First-principles data

zinc blende AlN co-doped with 8.33% Be and 8.33% Si on the cation sites, stress-free, one quasi-random Al40Be4Si4N48 cell by HSE06 on r2SCAN+rVV10 geometries (remark: not checked against measurements) => relative energy (wurtzite phase = 0) 22.3 meV per formula unit
rock salt ZnO with S on 4.17% of the anion sites, stress-free, Zn48O46S2 cell by DFT-LDA (remark: the same calculation in r2SCAN+rVV10 missed its lab check) => relative energy (wurtzite phase = 0) 252.4 meV per formula unit
NaCl-type AlN with 12.5% Li and 12.5% Ta substitution on the cation sublattice, stress-free, one quasi-random Al36Li6Ta6N48 cell by DFT (PBEsol) (remark: the same calculation in r2SCAN+rVV10 missed its lab check) => relative energy (wurtzite phase = 0) -62.3 meV per formula unit
h-BN-like Zn0.67Mg0.33O with 4.17% Ga and 2.08% compensating vacancies on the cation sublattice, constrained to be planar, stress-free, one quasi-random Zn29Mg16Ga2O48 cell by DFT (PBEsol) (remark: not checked against measurements) => relative energy (wurtzite phase = 0) 38.4 meV per formula unit
Ga-doped rocksalt ZnO with Ga on 4.17% of cation sites and charge-compensating cation vacancies on 2.08%, stress-free, one quasi-random Zn45Ga2O48 cell by DFT (PBEsol) (remark: the same calculation in r2SCAN+rVV10 missed its lab check) => relative energy (wurtzite phase = 0) 194.4 meV per formula unit
NaCl-type GaN with 8.33% Ca and 8.33% Sn substitution on the cation sublattice, stress-free, one quasi-random Ga40Ca4Sn4N48 cell by HSE06 on r2SCAN+rVV10 geometries (remark: the same calculation in r2SCAN+rVV10 missed its lab check) => relative energy (wurtzite phase = 0) 730.0 meV per formula unit
NaCl-type AlN with 8.33% In and 8.33% La substitution on the cation sublattice, stress-free, one quasi-random Al40In4La4N48 cell by DFT (PBEsol) (remark: the same calculation in r2SCAN+rVV10 missed its lab check) => relative energy (wurtzite phase = 0) 405.3 meV per formula unit
h-BN-like Zn0.67Mg0.33O with 4.17% In and 2.08% compensating vacancies on the cation sublattice, constrained to be planar, stress-free, one quasi-random Zn29Mg16In2O48 cell by DFT-LDA (remark: not checked against measurements) => relative energy (wurtzite phase = 0) 23.0 meV per formula unit
zinc blende Zn0.67Mg0.33O with Ce on 4.17% of the cation sites and compensating vacancies on 4.17% of the cation sites, stress-free, one quasi-random Zn28Mg16Ce2O48 cell by HSE06 on r2SCAN+rVV10 geometries (remark: not checked against measurements) => relative energy (wurtzite phase = 0) 31.9 meV per formula unit
layered hexagonal (held flat) AlN with Be on 8.33% of the cation sites and Hf on 8.33% of the cation sites, stress-free, one quasi-random Al40Be4Hf4N48 cell by r2SCAN+rVV10 (remark: not checked against measurements) => relative energy (wurtzite phase = 0) 174.6 meV per formula unit
rock salt AlN with P on 8.33% of the anion sites, stress-free, Al48P4N44 cell by HSE06 on r2SCAN+rVV10 geometries (remark: the same calculation in r2SCAN+rVV10 missed its lab check) => relative energy (wurtzite phase = 0) 436.5 meV per formula unit
Fe-doped layered hexagonal AlN (16.7% of cation sites, layers held flat), stress-free, one quasi-random Al40Fe8N48 cell by r2SCAN+rVV10 (remark: not checked against measurements; an electronic state is unsure) => relative energy (wurtzite phase = 0) 192.4 meV per formula unit
(Li, Ta) co-doped layered hexagonal AlN with 8.33% Li and 8.33% Ta on the cation sites, layers held flat, stress-free, one quasi-random Al40Li4Ta4N48 cell by DFT-LDA (remark: not checked against measurements) => relative energy (wurtzite phase = 0) 38.3 meV per formula unit
(Mg, W) co-doped layered hexagonal GaN with 37.5% Mg and 12.5% W on the cation sites, layers held flat, stress-free, one quasi-random Ga24Mg18W6N48 cell by HSE06 on r2SCAN+rVV10 geometries (remark: not checked against measurements; an electronic state is unsure) => relative energy (wurtzite phase = 0) 128.1 meV per formula unit
NaCl-type AlN with 16.7% Mg and 16.7% Sn substitution on the cation sublattice, stress-free, one quasi-random Al32Mg8Sn8N48 cell by HSE06 on r2SCAN+rVV10 geometries (remark: the same calculation in r2SCAN+rVV10 missed its lab check) => relative energy (wurtzite phase = 0) 295.5 meV per formula unit
(Zn, Sn) co-doped layered hexagonal GaN with 12.5% Zn and 12.5% Sn on the cation sites, layers held flat, stress-free, one quasi-random Ga36Zn6Sn6N48 cell by HSE06 on r2SCAN+rVV10 geometries (remark: not checked against measurements) => relative energy (wurtzite phase = 0) 402.2 meV per formula unit